DFT results

Ir(111) bearing 8.8 terrace F per nm², etch step *IrF3 + *F → IrF4(g) (the Ir is an adatom, and takes F from the terrace), surface area of 1.02 nm² per cell
functional: RPBE//r2SCAN+rVV10
remark: not checked against measurements
energy barrier: 0.94 eV
transition-state energy relative to the adsorbed products: 0.20 eV

AlN(0001) with 75% of the surface Al atoms bearing NH2 and 25% bearing NH3, reaction N-H* + MoO2Br2 → N-MoO2Br* + HBr, A = 1.00 nm² per cell
functional: optB88-vdW//r2SCAN+rVV10
remark: r2SCAN+rVV10 missed its lab check on barriers; includes a surface proton's move; the polar slab has an unscreened field
surface reaction barrier starting from the adsorbed state: 0.54 eV

H-terminated Si(111), reaction GeH2(g) + H* → GeH3* (insertion in a surface bond) at a surface Si atom, in-plane supercell area of 1.15 nm²
functional: rev-vdW-DF2//r2SCAN+rVV10
remark: not checked against measurements; a lower path may exist
E_act (adsorbed reactants → TS): 0.14 eV
relative energy of the TS (separated reactants = 0): -0.74 eV
barrier ΔE‡ to the back reaction: 1.34 eV

amorphous HfO2 with 6.7 OH per nm², reaction O-H* + Ru(C6H6)(chd) → O-Ru(C6H6)(chd·H)* (Ru(C6H6)(chd) = (benzene)(1,3-cyclohexadiene)ruthenium), 1.19 nm² cell
functional: HSE06-D3(BJ)//r2SCAN+rVV10
remark: r2SCAN+rVV10 missed its lab check on barriers; a lower path may exist; one patch of a glass that a learned potential made
surface reaction barrier starting from the adsorbed state: 1.40 eV
ETS − E(separated reactants): -0.12 eV

amorphous WO3 with 4.1 OH per nm² (a model of tungsten's native oxide), reaction RuCp2 → Ru(C5H5)* + C5H5* (RuCp2 = bis(cyclopentadienyl)ruthenium), 1.46 nm² cell
functional: optB88-vdW//r2SCAN+rVV10
remark: r2SCAN+rVV10 missed its lab check on barriers; from a constrained structure, not a true saddle; one patch of a glass that a learned potential made
surface reaction barrier starting from the adsorbed state: 3.55 eV
ETS − E(separated reactants): 2.42 eV

bare TiN(100), reaction [C5H9O2]* + MoO2Cl2 → Cl* + [C5H9O2]MoO2Cl* at a full inhibitor layer of pivalic acid (bound by tBuCOOH → C5H9O2* + ½ H2; 3.9 per nm²), less one molecule per cell,, 1.78 nm² cell
functional: r2SCAN+rVV10
remark: not checked against measurements; a higher saddle may lie on the way; an unconfirmed saddle; other bonds change too; the adsorbed precursor is ionized, so this holds only at about one per cell
surface reaction barrier starting from the adsorbed state: 2.07 eV

a-Si3N4 slab terminated by NH2 (4.3 nm⁻²) and NH (4.3 nm⁻²), reaction Mo(CO)6 → MoC6O6(NH2)* (in which the surface's Si-N bond parts, with what it took from the surface in brackets), A = 1.16 nm² per cell
functional: HSE06-D3(BJ)//r2SCAN+rVV10
remark: r2SCAN+rVV10 missed its lab check on barriers; its edge-sharing tetrahedra may be unusually reactive; one patch of a glass that a learned potential made; the slab has a lower form
surface reaction barrier starting from the adsorbed state: 1.55 eV
ETS − E(separated reactants): 0.88 eV

otherwise clean Si(001)-2×1 with one P atom in the nearest like top site not bonded to the site, reaction BH2* → BH* + H* (decomposition of an adsorbed fragment; the group's H moves to a surface Si atom that is three or more bonds from its site, and its B atom bonds to a surface Si atom that is two bonds from its site) at the two atoms of one dimer (Si-BH2 and Si-H), A = 2.36 nm² per surface cell
functional: HSE06-D3(BJ)//r2SCAN+rVV10
remark: r2SCAN+rVV10 missed its lab check on barriers; a bare dimer is flat rather than buckled in some state; its electronic state is in doubt; the surface rearranged as it relaxed
activation energy Ea: 1.90 eV
ΔE‡_rev: 2.31 eV

OH-terminated α-cristobalite SiO2(101), 4.9 single SiOH/nm², reaction O-Hf(OiPr)3* + H2O → O-Hf(OH)(OiPr)2* + iPrOH (co-reactant's ligand exchange; following O-H* + Hf(OiPr)4 → O-Hf(OiPr)3* + iPrOH; the grafted Hf is bonded to one O and one OH of the surface), A = 1.63 nm² per surface cell
functional: r2SCAN+rVV10
remark: this method missed its lab check on barriers; the reference surface relaxed to a lower form
barrier height referenced to the adsorbed state: 0.43 eV
saddle-point energy relative to the separated reactants: -0.47 eV
energy barrier of the reverse surface reaction, from adsorbed products: 0.25 eV
Ea,overall incl. desorption (largest energy increase from any state to a later one): 1.06 eV

clean Ge(111)-(2×2) with adatoms, reaction B2H6(g) → BH3* + BH3(g) (dissociative adsorption; one BH3 stays on the Ge rest atom) at an adatom and the nearest rest atom (bare Ge and bare Ge), A = 1.66 nm² per surface cell
functional: rev-vdW-DF2//r2SCAN+rVV10
remark: r2SCAN+rVV10 missed its lab check on barriers; the products lie above the transition state; the saddle covers only part of the step
barrier height referenced to the adsorbed state: 0.36 eV
saddle-point energy relative to the separated reactants: 0.08 eV
Ea,overall incl. desorption (largest energy increase from any state to a later one): 1.21 eV

bare Cu(111) surface, reaction AlMe2(OiPr) → C5H12AlO* + H* (by C-H scission; AlMe2(OiPr) = isopropoxodimethylaluminium), A = 0.88 nm² per cell
functional: rev-vdW-DF2//r2SCAN+rVV10
remark: r2SCAN+rVV10 missed its lab check on barriers
surface reaction barrier starting from the adsorbed state: 0.79 eV
ETS − E(separated reactants): -0.35 eV

(2×1) phase of H-covered Si(001), reaction SnH4(g) + H* → SnH3* + H2(g) (exchange with a surface group; the two bonds swap partners) at a surface Ge atom next to Si, A = 2.36 nm² per surface cell
functional: r2SCAN+rVV10
remark: not checked against measurements
barrier height referenced to the adsorbed state: 1.80 eV
saddle-point energy relative to the separated reactants: 1.58 eV
energy barrier of the reverse surface reaction, from adsorbed products: 2.27 eV
Ea,overall incl. desorption (largest energy increase from any state to a later one): 1.80 eV

amorphous Al2O3 surface bearing 7.2 OH groups per nm², reaction O-H* + SiH3Cl → O-SiH2Cl* + H2, A = 1.11 nm² per cell
functional: HSE06-D3(BJ)//r2SCAN+rVV10
remark: r2SCAN+rVV10 missed its lab check on barriers; a higher saddle may lie on the way; includes a surface proton's move; one patch of a glass that a learned potential made; other bonds change too; the slab has a lower form
surface reaction barrier starting from the adsorbed state: 1.24 eV

mixed-dimer (2×4) reconstruction of clean InP(001), reaction In(CH3)3(g) → In(CH3)2* + CH3* (dissociative adsorption; In(CH3)2 goes to the P atom and CH3 to the In atom) at the two atoms of one dimer (bare In and bare P), A = 2.77 nm² per surface cell
functional: r2SCAN+rVV10
remark: this method missed its lab check on barriers
barrier height referenced to the adsorbed state: 0.24 eV
saddle-point energy relative to the separated reactants: -0.71 eV
ΔE‡_rev: 0.67 eV

bare (10-10) surface of wurtzite ZnO, ligand transfer O* + Hacnac → O-H* + acnac* (acnac = 4-iminopent-2-en-2-olate), which hands acnac to a top Zn atom (originally bonded to 3 O), surface area of 1.34 nm² per cell
functional: ωB97M-V//r2SCAN+rVV10
remark: not checked against measurements
E(TS) − E(adsorbed state): 0.23 eV
transition-state energy vs. reactants at infinite separation: -1.59 eV
activation barrier in the reverse direction: 0.13 eV

unrelaxed (coherent) Si0.75Ge0.25(001)-(2×1) layer with the in-plane lattice of Si, −1.0% strain, H-terminated surface, reaction GeH4(g) + H* → GeH3* + H2(g) (exchange with a surface group; the molecule's Ge atom gives one of its own H atoms to the leaving group, and takes the surface's) at a surface Si atom, A = 2.36 nm² per surface cell
functional: RPBE//r2SCAN+rVV10
remark: not checked against measurements; a higher saddle may lie on the way; one random arrangement of the alloy; other bonds change too
barrier height referenced to the adsorbed state: 2.04 eV
saddle-point energy relative to the separated reactants: 2.24 eV
energy barrier of the reverse surface reaction, from adsorbed products: 2.28 eV
Ea,overall incl. desorption (largest energy increase from any state to a later one): 2.24 eV